DFT results

crystal	symmetry	system	theory	result
Co₃CdN	Pm3̄m, #221	-	LDA (VWN)	density of states within about 0.4 eV of the Fermi level 1.175 states/eV per atom; spin polarisation near the Fermi level -31.80 %; largest spin moment on one atom 0.862 μB
VNbMo2O10	P4mm	neutral O vacancy (next to 1 Nb), 28-atom cell	LDA	density of states within about 0.4 eV of the Fermi level 0.408 states/eV per atom; spin polarisation near the Fermi level -1.96 %; net spin moment of the cell 0.496 μB; largest spin moment on one atom 0.308 μB